4H-SiC, K dopant on a C site (K_C), on the 2b site with 4 Si neighbours at a mean 1.88 Å by DD-RSH-CAM => r_min(K–Si), charge state q = -1 2.69 Å, off-centre displacement of the K atom at charge -1 0.05 Å, r_min(K–Si), charge state q = -2 2.70 Å, off-centre displacement of the K atom at charge -2 0.06 Å